GaS, isolated sheet, biaxially strained in plane by -1.2% by HSE06@PBE → ionization energy 6.81 eV